First-principles data

compound	space group	case	functional	effective mass of electrons [mₑ]
orthorhombic ordered RbCl$_{0.6}$Br$_{0.4}$	Immm	+1% equibiaxial strain in (001)	PBEsol	0.40